Calculated properties

We ran rev-vdW-DF2 on a 5-atom Pt cluster on the β-Si3N4(10-10) surface terminated by 4.5 NH2 and 4.5 NH per nm² (best structure from the search, no reaction with the substrate) (remark: the same calculation in r2SCAN+rVV10 missed its lab check; may include a change of the surface itself; a lower flat form between the capping groups may have been missed; the program warned about an electronic state; the flat form isn't level) and found that its average energy per atom needed to remove all atoms of the cluster from the surface to vacuum as free atoms is 4.19 eV. When Sn_4 on monolayer h-BN (best structure from the search, no reaction with the substrate) is calculated with PBEsol (remark: the same calculation in r2SCAN+rVV10 missed its lab check; the program warned about an electronic state), the average energy per atom needed to remove all atoms of the cluster from the surface to vacuum as free atoms is 2.58 eV. We ran rev-vdW-DF2 on Ni_5 supported on CH3-passivated Si(111), every top-layer Si atom capped by a single CH3 (best structure from the search, no reaction with the substrate) (remark: the same calculation in r2SCAN+rVV10 missed its lab check; an atom lies within the surface; the lowest form lies wholly beneath the top layer; a larger cell may hold a lower, longer shape; the program warned about an electronic state) and found that its average energy per atom needed to remove all atoms of the cluster from the surface to vacuum as free atoms is 4.36 eV. When Re_2/ML-WS2 (ML = monolayer) (best structure from the search, no reaction with the substrate) is calculated with HSE06+D3(BJ)//r2SCAN+rVV10 (remark: the same calculation in r2SCAN+rVV10 missed its lab check; rests on an intact structure that is metastable against reacting with the surface), the average energy per atom needed to remove all atoms of the cluster from the surface to vacuum as free atoms is 2.61 eV. When a 2-atom W cluster on bare rutile TiO2(110) (lowest form found, unreacted with the surface) is calculated with HSE06+D3(BJ)//r2SCAN+rVV10 (remark: the same calculation in r2SCAN+rVV10 missed its lab check; rests on an intact structure that is metastable against reacting with the surface; depends on the slab's thickness), the average energy per atom needed to remove all atoms of the cluster from the surface to vacuum as free atoms is 4.63 eV. When Nb_3/GaN(10-10) (clean surface) (best structure from the search, no reaction with the substrate) is calculated with rev-vdW-DF2 (remark: the same calculation in r2SCAN+rVV10 missed its lab check; the program warned about an electronic state; the flat form isn't level), the average energy per atom needed to remove all atoms of the cluster from the surface to vacuum as free atoms is 5.71 eV. We ran rev-vdW-DF2 on ZnO(10-10)-supported Sn_4 (clean surface, wurtzite phase) (best structure from the search, no reaction with the substrate) (remark: the same calculation in r2SCAN+rVV10 missed its lab check; the program warned about an electronic state) and found that its average energy per atom needed to remove all atoms of the cluster from the surface to vacuum as free atoms is 3.19 eV. We ran r2SCAN+rVV10 on the Sb_5 cluster on H-terminated 4H-SiC(0001) (one H per top-layer Si atom) (best structure from the search, no reaction with the substrate) (remark: this method missed its lab check) and found that its average energy per atom needed to remove all atoms of the cluster from the surface to vacuum as free atoms is 2.22 eV and its energy cost of dividing into two surface-bound clusters with 3 and 2 atoms is 2.47 eV. We ran PBEsol on Nb_4 cluster on the clean distorted cubic TaN(100) surface (best structure from the search, no reaction with the substrate) (remark: the same calculation in r2SCAN+rVV10 missed its lab check; rests on an intact structure that is metastable against reacting with the surface; the program warned about an electronic state; a soft, vacancy-free slab, unlike the real crystal) and found that its average energy per atom needed to remove all atoms of the cluster from the surface to vacuum as free atoms is 6.59 eV.